Simulation summary

MoSe₂ containing 10^20.7 Nb atoms/cm³, grown at 1100 °C and anion richness 0.6 (0 = anion-poor, 1 = anion-rich) by HSE06 with charged-cell correction -> acceptor depth 0.151 eV
(331) cubic CsAcTe₂ surface [Fm-3m] by r2SCAN+rVV10 -> γ_surf 0.36 J m-2
(100) cubic Y₂HgS₄ surface [Fd-3m] by r2SCAN+rVV10 -> γ_surf 0.67 J m-2
Ga₂AsSb subjected to a strain of −2% by golden rule with model ε(q) on k·p from HSE with spin-orbit coupling, exact exchange interpolated by composition -> direct electron Auger coefficient Cn (log10) -32.38 cm⁶/s, base-10 logarithm of the direct hole Auger coefficient -29.07 cm⁶/s
tetragonal Rb₂PtBr₄ [P4/mmm] by r2SCAN+rVV10 -> calculated band gap 1.80 eV
Pb2LaO3I [Pmma] by HSE06+D3 -> formation energy per atom -1.90 eV per atom
hexagonal Na₂SnTeO₆ [P6₃22] by r2SCAN+rVV10 -> formation energy per atom -1.73 eV per atom
In₂AsP subjected to a strain of −2% by VASP (HSE06, coarse mesh) -> direct electron Auger coefficient Cn (log10) -30.33 cm⁶/s, energy offset of the lowest satellite valley (X or L) 0.849 eV
Ca3SbN [Pm-3m] by evGW0 -> calculated band gap 1.57 eV
Pd2Pb2As [Cmc21] by r2SCAN+rVV10 -> calculated density 10.79 g/cc, atomisation energy per atom 3.92 eV per atom, DOS at the Fermi level 0.31 per eV per atom
monoclinic BaTa₂O₃(AsO₄)₂ [Cm] by DFT (r2SCAN) -> net magnetic moment μ 0.00 μB per atom
H in Rh with 100 ppm of Pd impurities at 155 °C by VASP (PBEsol) -> binding energy of the trapping center 0.0377 eV, log10 of the apparent diffusion coefficient in m²/s -12.83, base-10 logarithm of the apparent Sieverts coefficient in mol/(m³ Pa^½) -1.33, common logarithm of the permeability in mol/(m s √Pa) -14.15
tetragonal Ru₂Al₃ [I4/mmm] by DFT (r2SCAN) -> V/N 13.5 Å³ per atom
cubic La₂AgAu [Fm-3m] by DFT-PBE -> net magnetic moment μ 0.00 μB per atom
GaAs containing 10^20 Be atoms/cm³, grown at 900 °C and anion richness 0.65 (0 = anion-poor, 1 = anion-rich) by our DFT code (r2SCAN) -> log₁₀ of the valence-band hole concentration in cm⁻³ 20.00, acceptor depth 0.0202 eV, chemical potential excess over saturation -0.425 eV
anti-CdCl2-type dicesium oxide by an optimally tuned hybrid (PBE-based, with a spin-orbit correction) -> calculated Eg,dir − Eg,fund (OT hybrid functional) 0.62 eV
CaLaMg2Si2 [P4mm] by DFT (r2SCAN) -> maximum local moment m_max 0.21 μB, saturation magnetization 0.07 T, magnitude of the spin polarization at the Fermi level 87 %, lowest energy among non-FM spin configurations, referenced to FM 27 meV per magnetic atom
cubic EuPd₃ [Pm-3m] by DFT (r2SCAN) -> calculated density 10.92 g/cc
trigonal PbCdTeO₆ [P312] by r2SCAN+rVV10 -> formation energy per atom -1.16 eV per atom
Ca3Cu2Si2 [C2/m], substrate: Si(001) by DFT (r2SCAN) -> lattice mismatch strain with Si(001) at the best simple match 11.6 %
hexagonal PtPb [P6/mmm] by DFT (r2SCAN) -> net magnetic moment μ 0.00 μB per atom
ZnTe, doped with 10^20.3 cm⁻³ P, grown at 1000 °C with anion share 0.15 by VASP (PBEsol with hybrid band edges) -> log₁₀ of the valence-band hole concentration in cm⁻³ 20.01, log10 of the compensating charge density in e/cm³ 19.93, chemical potential excess over saturation 0.380 eV
YGa3Br6 [R3] by hybrid DFT (HSE06) -> calculated minimum vertical gap between the valence and conduction bands 3.89 eV
tetragonal VAu₄ [I4/m] by DFT (r2SCAN) -> formation energy per atom -0.09 eV per atom